DFT results

DFT (PBEsol) run on C2CaGeO6 [R-3] finished: calculated direct band gap = 3.518 eV